According to r²SCAN+rVV10 on rev-vdW-DF2 geometries, an ordered monolayer of the carboxylic acid C12H24O2 (R-COOH → RCOO* + ½ H2, R = undecyl) on bare Al(111) (4.84 molecules per nm², 1 per cell) (remark: not checked against measurements; a thicker slab binds a little more weakly) has a ΔE_rxn per molecule (vs uncoated surface + gas, negative if favourable) of -2.64 eV.
According to r²SCAN with HSE06 band edges, interstitial Pt in Aurivillius-phase SrBi2Ta2O9 in Cmc21 (remark: a lower state may be missing; spin-orbit coupling matters here, and is left out; less sure for a partly filled d or f shell; the host's gap is unsure) has a charge-state transition level (4+/2+) referenced to the VBM of 1.34 eV and a charge-state transition level (4+/2+) under the CBM of 2.42 eV.
According to RPBE-D3//r²SCAN+rVV10, GeH4 on clean In0.5Ga0.5As(110) (molecular adsorption, coverage 0.69 nm⁻²) (remark: the same calculation in r2SCAN+rVV10 missed its lab check; the alloy is an ordered stand-in) has an E_ads (negative for stable adsorption) of -0.26 eV.
According to rev-vdW-DF2, the surface reaction of adsorbed Al(C2H5)3Cl with adsorbed Cu, giving adsorbed Al(C2H5)2Cl and Cu(C2H5), on the mixed Al/Cu-terminated (001) face of η2-CuAl with axes ordered b < c < a (remark: this method missed its lab check; the saddle is only one stage's, and another may be higher; DFT didn't follow the whole path) has a reaction barrier referenced to the separately adsorbed reactants of 0.62 eV.
According to r²SCAN with HSE06 band edges, interstitial Li in ScAl7N8 in Cm (an ordered alloy, in the growth that favours it most, with chemical potentials relative to the elements of 0 eV for Li) (remark: a lower state may be missing; not checked against measurements) has an E_form at the VBM (q = +1) of -2.08 eV, an E_form at the VBM (q = -1) of 8.65 eV and a ΔHf (EF = E_VBM + Eg/2) of 0.59 eV.
At the HISS level, Sn on Ga's site next to interstitial F in InGaZnO4 in P2/m (with its cations ordered, net spin 1 μB at charge +1 and 0 μB at charge 0) (remark: such values missed their lab check) shows an Eem^vert (e⁻ capture, initial q = +1) of 0.87 eV and a vertical hole photoionization energy of the defect in charge state +1 of 3.17 eV.
At the r2SCAN meta-GGA level, Co at the Ir/α-Al2O3 coincidence phase boundary, (111) plane of Ir against the Al-terminated (0001) plane of α-Al2O3 (interfacial solute density of one atom per 0.77 nm², 3:1 surface cells in coincidence at 30°, Al2O3 side strained by -1.1% and -1.1%) (remark: not checked against measurements; an idealized interface, with no sites tried inside the Al2O3; the cell's two interfaces act on each other across the thin layer) shows a segregation energy at the most stable site, relative to a substitutional site in bulk Ir (negative = favorable segregation) of -0.42 eV.
At the HSE06 hybrid DFT level, Hf on Al's site in θ-Al2O3 in C2/m (charge 0, spin 1/2, on the Al site with 6 O at a mean 1.93 Å, about Cs symmetry, nucleus: Al with 4 O at 1.76 to 1.79 Å, 3.0 Å from the atom with the most spin, mean of 2 alike) (remark: the isotropic part lacks core polarization) shows a ²⁷Al Fermi contact coupling A_iso of 12.2 MHz and a b(²⁷Al) = (A∥ − A_iso)/2 of 5.57 MHz.
According to CCSD(T)//ωB97X-D3(BJ), the protonolysis reaction GeCl2(NH2)2(g) + NH3(g) → GeCl(NH2)3(g) + HCl(g) has a ΔH of reaction at 298 K of 51.6 kJ/mol.
According to transition-state theory on PBEsol, a single niobium atom on the (100) face of molybdenum (remark: the same calculation in r2SCAN+rVV10 missed its lab check on barriers; the prefactor is assumed, and may be tenfold off) has a kex per path, adatom ↔ surface atom (T = 25 °C) of 5.3e-14 s⁻¹, a kex per path, adatom ↔ surface atom (T = 100 °C) of 8.1e-09 s⁻¹, a kex per path, adatom ↔ surface atom (T = 250 °C) of 0.0066 s⁻¹ and a kex per path, adatom ↔ surface atom (T = 400 °C) of 13 s⁻¹.
According to rev-vdW-DF2, the band of the rock of CH3 bonded to Si (mixed with the wag of SiH2 bonded to C and Si; 2 modes per cell) at the reacting site after the step SiH3CH3(g) → SiH2CH3* + H* (at the two atoms of one dimer (bare Si and bare Si)) on clean Si0.5Ge0.5(001)(2×1) (slab model with a cell area of 2.5 nm²) (remark: not checked against measurements; the product may have lower forms) has an infrared intensity per cell for polarization perpendicular to the surface of 95 km/mol.
At the HSE06 ΔSCF on r²SCAN geometries level, the (Si_Hf–Sr_Hf) defect complex in baddeleyite-type HfO2 (charge -2, atom: O with 1 Si at 1.66 Å, 1 Hf at 2.08 Å and 1 Sr at 2.41 Å, 1.7 Å from the defect) (remark: such values missed their lab check) shows an O 1s binding energy shift with respect to the corresponding site in the pristine bulk of 0.10 eV and an O 1s core-level shift with respect to the site-averaged pristine bulk value of -0.15 eV.
At the PBEsol on HSE06 geometries level, a Cd_Si center in 4H-SiC (4H polytype, charge 0, spin 1, on the hexagonal site of Si, about Cs symmetry, nucleus: Si with 4 C at 1.86 to 1.89 Å, 1.86 Å from the atom with the most spin) (remark: the isotropic part lacks core polarization) shows a ²⁹Si Fermi contact term of 6.09 MHz and an axial spin-dipolar term b of the ²⁹Si A-tensor (A∥ = a_iso + 2b) of -0.54 MHz.
At the r2SCAN meta-GGA level, a Zn atom (bonded to 4 O; 3.78 Å from the defect) at an O vacancy with one H 3.4 Å away (charge -1; as H on metal; the missing O was bonded to 1 Ga and 2 Zn; the metals nearest to the vacant site are Zn at 1.6 Å, Zn at 1.7 Å, Zn at 2.1 Å, Zn at 2.2 Å and Zn at 3.3 Å) in amorphous mixed oxide of indium, gallium and zinc in the atomic proportions 1:1:4 (remark: not checked against measurements; a learned potential made the glass; it may ionize in a larger cell; metals trap two of the electrons, and in HSE06 such forms are almost never as stable as charge +1; includes a lasting rearrangement of the glass; without the cell's charged background, about 0.2 eV higher per unit of positive charge; with the core hole its sign may differ) shows an initial-state ΔBE(Zn 1s) vs. the Zn mean in the defect-free film of -0.30 eV and a ΔEB(Zn 1s, initial state) with respect to the same site in the defect-free cell of -0.20 eV.
According to RPBE, In at the Σ11 (332)[1-10] symmetric tilt grain boundary in fcc Cu (one solute atom per 1.20 nm²) (remark: only its sign in r2SCAN was checked against measurements) has an effect of solute on work of separation, per solute atom, Rice-Wang (positive = cohesion-enhancing, negative = embrittling), ground-state solute site on either fracture surface of -0.51 eV.
According to r²SCAN+rVV10, tetragonal SrTiO3(001) in a reconstructed, hydroxylated SrO-terminated form with OH shared between two Sr and lattice OH, after F substitution of 6.6 OH nm⁻² (in-plane supercell area: 1.21 nm2) has a Q_Bader (mean) of added F bound to 2 Sr of -0.85 e and a d(F-Sr), mean for added F bonded to 2 Sr of 2.338 angstrom.